First-principles data

compound  system  method  remark  Ga Bader charge [e]  Q_Bader(ligands, total) [e]  Ga atom outward displacement [Å]  shortest Ga–surface bond length [Å]  remaining surface coordination of the Ga atom, ligands excluded
clean (010) facet of β-Ga₂O₃  top Ga atom (originally bonded to 3 O) carrying 3 Cl and 1 N2H4 (the surface has 3 H on its O atoms), surface area of 1.37 nm² per cell  r²SCAN+rVV10  a state may be metastable; the surface is metastable, as it has a lower form  1.84  -1.72  1.88  1.90  2